First-principles data

Compound  Case  Method  Remark  Initial-state ΔBE(O 1s) vs. the O mean in the defect-free film [eV]  Initial-state contribution to the O 1s binding energy shift, referenced to the same atom with no defect present [eV]
amorphous In-Ga oxide (In:Ga = 1:5)  O atom (bonded to 2 In and 2 Ga; 3.94 Å from the defect) at an O vacancy (charge +2; the missing O was bonded to 3 Ga; nearest metals Ga at 2.1 Å, Ga at 2.3 Å, Ga at 2.7 Å, Ga at 2.7 Å and Ga at 3.8 Å)  DFT-r2SCAN  not checked against measurements; a learned potential made the glass; without the cell's charged background, about 0.2 eV higher per unit of positive charge; with the core hole its sign may differ  -0.01  0.59
amorphous In-Zn oxide (In:Zn = 1:5)  O atom (bonded to 1 In and 3 Zn; 2.67 Å from the defect) at interstitial H (charge -1; as H on metal; nearest metals Zn at 1.6 Å, Zn at 1.7 Å, Zn at 2.4 Å, Zn at 2.5 Å and In at 3.1 Å)  DFT-r2SCAN  not checked against measurements; a learned potential made the glass; usually not the lowest form at this charge; without the cell's charged background, about 0.2 eV higher per unit of positive charge; with the core hole its sign may differ  -0.33  -0.16
amorphous oxide of Ga and Zn in the atomic ratio 1:5  O atom (bonded to 1 Ga and 3 Zn; 2.73 Å from the defect) at an O vacancy (charge +2; the missing O was bonded to 1 Ga and 2 Zn; nearest metals Ga at 2.4 Å, Zn at 2.7 Å, Zn at 2.7 Å, Zn at 2.7 Å and Zn at 2.8 Å)  DFT-r2SCAN  not checked against measurements; a learned potential made the glass; without the cell's charged background, about 0.2 eV higher per unit of positive charge; with the core hole its sign may differ  0.11  0.28
amorphous oxide of Ga and Zn in the atomic ratio 5:1  O atom (bonded to 3 Ga; 3.24 Å from the defect) at an O vacancy with one H 2.1 Å away (charge -1; as H on metal; the missing O was bonded to 3 Ga; the metals nearest to the vacant site are Ga at 1.5 Å, Ga at 1.6 Å, Ga at 2.1 Å, Ga at 3.2 Å and Zn at 3.3 Å)  DFT-r2SCAN  not checked against measurements; a learned potential made the glass; metals trap two of the electrons; without the cell's charged background, about 0.2 eV higher per unit of positive charge; with the core hole its sign may differ  0.41  -0.33
reduced-density amorphous InGaZnO$_{4}$ (ρ = 4.75 g cm⁻³)  O atom (bonded to 2 In, 1 Ga and 1 Zn; 3.37 Å from the defect) at two interstitial H from a split H2 (charge 0; as one H on metal and a hydroxyl; the metals nearest to either H are Zn at 1.9 Å, In at 1.9 Å, Ga at 2.4 Å, In at 2.5 Å and Zn at 3.2 Å)  DFT-r2SCAN  not checked against measurements; a learned potential made the glass; with the core hole its sign may differ  0.67  0.26
amorphous oxide of Ga and Zn in the atomic ratio 1:1  O atom (bonded to 2 Ga and 2 Zn; 3.29 Å from the defect) at an O vacancy (charge 0; the missing O was bonded to 2 Ga and 1 Zn; nearest metals Ga at 1.4 Å, Zn at 1.8 Å, Ga at 2.0 Å, Zn at 3.1 Å and Zn at 3.2 Å)  DFT-r2SCAN  not checked against measurements; a learned potential made the glass; with the core hole its sign may differ  0.38  -0.11
amorphous In-Ga-Zn oxide (In:Ga:Zn = 3:1:2)  O atom (bonded to 2 In and 1 Ga; 3.40 Å from the defect) at two interstitial H from a split H2 (charge 0; as one H on metal and a hydroxyl; the metals nearest to either H are Zn at 1.6 Å, Zn at 1.9 Å, Ga at 2.3 Å, Zn at 2.5 Å and In at 2.7 Å)  DFT-r2SCAN  not checked against measurements; a learned potential made the glass; includes a lasting rearrangement of the glass; with the core hole its sign may differ  -0.08  0.21
amorphous In-Ga oxide (In:Ga = 3:1)  O atom (bonded to 3 In and 1 Ga; 2.60 Å from the defect) at an O vacancy holding one H (charge -1; as H on metal; the missing O was bonded to 3 In and 1 Ga; nearest metals Ga at 1.7 Å, In at 1.9 Å, In at 2.4 Å, In at 2.5 Å and In at 3.6 Å)  DFT-r2SCAN  not checked against measurements; a learned potential made the glass; it may ionize in a larger cell; metals trap two of the electrons, and in HSE06 such forms are almost never as stable as charge +1; without the cell's charged background, about 0.2 eV higher per unit of positive charge; with the core hole its sign may differ  0.69  -0.15
amorphous oxide of In and Ga in the atomic ratio 1:1  O atom (bonded to 3 In; 3.09 Å from the defect) at interstitial H (charge -1; as a hydroxyl; nearest metals Ga at 2.4 Å, Ga at 2.6 Å, Ga at 2.6 Å, In at 2.7 Å and In at 3.4 Å)  DFT-r2SCAN  not checked against measurements; a learned potential made the glass; metals trap two of the electrons, and in HSE06 such forms are almost never as stable as charge +1; without the cell's charged background, about 0.2 eV higher per unit of positive charge; with the core hole its sign may differ  -0.49  -0.09
amorphous In-Ga-Zn oxide (In:Ga:Zn = 3:1:1)  O atom (bonded to 1 In, 1 Ga and 1 Zn; 2.78 Å from the defect) at an O vacancy (charge +2; the missing O was bonded to 2 In and 2 Zn; nearest metals In at 2.0 Å, In at 2.2 Å, Zn at 2.6 Å, Zn at 2.9 Å and Zn at 3.1 Å)  DFT-r2SCAN  not checked against measurements; a learned potential made the glass; includes a lasting rearrangement of the glass; without the cell's charged background, about 0.2 eV higher per unit of positive charge; with the core hole its sign may differ  -0.11  0.45
amorphous In-Ga-Zn oxide (In:Ga:Zn = 1:2:1)  O atom (bonded to 1 In and 2 Ga; to 1 In, 2 Ga and 1 Zn without the defect; 2.00 Å from the defect) at an O vacancy (charge +2; the missing O was bonded to 1 In and 2 Ga; nearest metals Ga at 2.1 Å, Ga at 2.3 Å, In at 3.2 Å, In at 3.4 Å and Ga at 3.5 Å)  DFT-r2SCAN  not checked against measurements; a learned potential made the glass; the structure isn't a minimum in HSE06; includes a lasting rearrangement of the glass; without the cell's charged background, about 0.2 eV higher per unit of positive charge; with the core hole its sign may differ  -0.03  0.24
amorphous oxide of Ga and Zn in the atomic ratio 2:1  O atom (bonded to 3 Ga; 3.73 Å from the defect) at an O vacancy holding one H (charge +1; as H on metal; the missing O was bonded to 2 Ga and 1 Zn; nearest metals Zn at 1.7 Å, Ga at 1.8 Å, Ga at 3.1 Å, Ga at 3.3 Å and Ga at 3.3 Å)  DFT-r2SCAN  not checked against measurements; a learned potential made the glass; without the cell's charged background, about 0.2 eV higher per unit of positive charge; with the core hole its sign may differ  -0.02  -0.09
amorphous 1:4:1 indium-gallium-zinc oxide  O atom (bonded to 3 Ga; to 3 Ga and 1 Zn without the defect; 2.40 Å from the defect) at an O vacancy (charge +2; the missing O was bonded to 3 Ga; nearest metals Ga at 1.6 Å, Ga at 2.3 Å, Ga at 3.0 Å, Ga at 3.2 Å and Ga at 3.3 Å)  DFT-r2SCAN  not checked against measurements; a learned potential made the glass; includes a lasting rearrangement of the glass; without the cell's charged background, about 0.2 eV higher per unit of positive charge; with the core hole its sign may differ  0.67  -0.07
amorphous 2:3:1 indium-gallium-zinc oxide  O atom (bonded to 3 In and 1 Ga; 2.35 Å from the defect) at interstitial H (charge -1; as a hydroxyl; nearest metals In at 2.6 Å, In at 2.7 Å, In at 2.7 Å, In at 2.8 Å and In at 2.9 Å)  DFT-r2SCAN  not checked against measurements; a learned potential made the glass; it may ionize in a larger cell; metals trap two of the electrons, and in HSE06 such forms are almost never as stable as charge +1; includes a lasting rearrangement of the glass; without the cell's charged background, about 0.2 eV higher per unit of positive charge; with the core hole its sign may differ  -0.44  -0.33
amorphous oxide of In and Ga in the atomic ratio 1:2  O atom (bonded to 1 In and 2 Ga; 3.60 Å from the defect) at interstitial H (charge -1; as H on metal; nearest metals Ga at 1.6 Å, In at 2.5 Å, Ga at 2.7 Å, Ga at 2.8 Å and In at 3.5 Å)  DFT-r2SCAN  not checked against measurements; a learned potential made the glass; usually not the lowest form at this charge; includes a lasting rearrangement of the glass; without the cell's charged background, about 0.2 eV higher per unit of positive charge; with the core hole its sign may differ  -0.27  0.07
amorphous Ga2O3  O atom (bonded to 3 Ga; 3.01 Å from the defect) (the lower in shift of 2 such) at an O vacancy holding one H (charge -1; as H on metal; the missing O was bonded to 3 Ga; nearest metals Ga at 1.7 Å, Ga at 1.7 Å, Ga at 2.0 Å, Ga at 3.3 Å and Ga at 3.3 Å)  DFT-r2SCAN  not checked against measurements; a learned potential made the glass; metals trap two of the electrons; without the cell's charged background, about 0.2 eV higher per unit of positive charge; with the core hole its sign may differ  -0.66  -0.45
amorphous In-Zn oxide (In:Zn = 2:1)  O atom (bonded to 4 In; 2.99 Å from the defect) at an O vacancy (charge +2; the missing O was bonded to 4 In and 1 Zn; nearest metals Zn at 2.3 Å, In at 2.4 Å, In at 2.4 Å, In at 2.5 Å and In at 2.8 Å)  DFT-r2SCAN  not checked against measurements; a learned potential made the glass; includes a lasting rearrangement of the glass; without the cell's charged background, about 0.2 eV higher per unit of positive charge; with the core hole its sign may differ  0.51  0.08
amorphous 1:3:2 indium-gallium-zinc oxide  O atom (bonded to 1 In and 2 Ga; 3.19 Å from the defect) at an O vacancy (charge +2; the missing O was bonded to 1 In and 2 Ga; nearest metals In at 2.2 Å, Ga at 2.4 Å, Ga at 2.8 Å, Ga at 2.9 Å and Zn at 3.0 Å)  DFT-r2SCAN  not checked against measurements; a learned potential made the glass; without the cell's charged background, about 0.2 eV higher per unit of positive charge; with the core hole its sign may differ  -0.24  0.05
amorphous 2:1:3 indium-gallium-zinc oxide  O atom (bonded to 1 In, 1 Ga and 2 Zn; to 2 In, 1 Ga and 2 Zn without the defect; 3.48 Å from the defect) at interstitial H (charge -1; as H on metal; nearest metals Zn at 1.9 Å, In at 1.9 Å, Zn at 2.1 Å, Zn at 2.2 Å and In at 3.4 Å)  DFT-r2SCAN  not checked against measurements; a learned potential made the glass; usually not the lowest form at this charge; includes a lasting rearrangement of the glass; without the cell's charged background, about 0.2 eV higher per unit of positive charge; with the core hole its sign may differ  0.20  0.07
amorphous 3:2:1 indium-gallium-zinc oxide  O atom (bonded to 3 In and 1 Zn; 3.10 Å from the defect) at interstitial H (charge -1; as H on metal; nearest metals In at 1.8 Å, Zn at 2.1 Å, Ga at 2.7 Å, Zn at 3.1 Å and Ga at 3.5 Å)  DFT-r2SCAN  not checked against measurements; a learned potential made the glass; usually not the lowest form at this charge; without the cell's charged background, about 0.2 eV higher per unit of positive charge; with the core hole its sign may differ  -0.38  -0.18
amorphous oxide of In and Zn in the atomic ratio 1:3  O atom (bonded to 4 In; 2.75 Å from the defect) at an O vacancy (charge +2; the missing O was bonded to 2 In and 2 Zn; nearest metals Zn at 2.3 Å, Zn at 2.4 Å, In at 2.5 Å, In at 2.6 Å and Zn at 2.9 Å)  DFT-r2SCAN  not checked against measurements; a learned potential made the glass; without the cell's charged background, about 0.2 eV higher per unit of positive charge; with the core hole its sign may differ  0.29  0.29
amorphous oxide of In and Zn in the atomic ratio 5:1  O atom (bonded to 3 In; 3.77 Å from the defect) at an O vacancy (charge 0; the missing O was bonded to 3 In; nearest metals In at 1.8 Å, In at 1.9 Å, In at 2.4 Å, Zn at 3.0 Å and In at 3.8 Å)  DFT-r2SCAN  not checked against measurements; a learned potential made the glass; with the core hole its sign may differ  0.05  -0.13
amorphous 4:1:1 indium-gallium-zinc oxide  O atom (bonded to 2 In and 1 Zn; 3.61 Å from the defect) at interstitial H (charge +1; as a hydroxyl; nearest metals In at 2.5 Å, In at 2.5 Å, In at 2.8 Å, In at 3.0 Å and In at 3.3 Å)  DFT-r2SCAN  not checked against measurements; a learned potential made the glass; without the cell's charged background, about 0.2 eV higher per unit of positive charge; with the core hole its sign may differ  -0.10  0.12
amorphous oxide of In and Ga in the atomic ratio 2:1  O atom (bonded to 2 In and 1 Ga; 2.43 Å from the defect) at an O vacancy (charge +2; the missing O was bonded to 4 In; nearest metals In at 1.8 Å, In at 2.3 Å, In at 2.5 Å, In at 2.8 Å and Ga at 3.5 Å)  DFT-r2SCAN  not checked against measurements; a learned potential made the glass; includes a lasting rearrangement of the glass; without the cell's charged background, about 0.2 eV higher per unit of positive charge; with the core hole its sign may differ  -0.33  0.32